Calculated properties

| compound | symmetry | theory | formation energy per atom [eV/atom] |
|---|---|---|---|
| PtCu2Be3 | R3m | r2SCAN meta-GGA | -0.30 |